Computed values

r2SCAN+rVV10 predicts that nickel tungsten oxide (Ni2WO5) [P-1] has a largest atom-resolved magnetic moment of 1.62 μ_B, a μ_0M_s of 0.00 T and a magnetic energy difference ΔE = E_other − EFM (lowest-energy other order) of -32 meV per magnetic atom.
r2SCAN+U predicts that MgFeHfVO6 [R3] has a ΔEf of -2.79 eV/atom.
r2SCAN predicts that sodium zinc phosphide (Na3Zn2P3) [Imma] (no spin) has a cell volume per atom of 19.7 A^3/atom.
r2SCAN predicts that the Sc-Ti-Al compound ScTi4Al15 [I4/m] has a net magnetic moment μ of 0.00 μB per atom.